Within GGA-PBEsol, Zn2InAl3O8 (R-3m, rhombohedral) (+2.4% shear strain between [1-100] and [0001]) is found to have an electron band mass of 0.30 m0.
Within r2SCAN+rVV10, AlBN2 (Cm, monoclinic) (-0.5% biaxial strain in the (001) plane) is found to have an electron band mass of 0.76 m0.
Within r2SCAN+rVV10, Mg2AlTaO6 (Fm-3m, cubic) is found to have an electron band mass of 0.34 m0.
LaYH6O6 (P-6, hexagonal) was studied in GGA-PBEsol, where its electron band mass equals 0.54 m0.